DFT results

crystal	symmetry	system	theory	maximum spin magnetic moment on a single atom [μB]	expt.
VTaO4	Pmn21, No. 31	cell parameters taken from TaNbO4	HSEsol	1.502	-
MnTe	R-3m, No. 166	-	PBE0	4.500	MnTe (NiAs type, P63/mmc): ordered moment 5 μB (for Mn)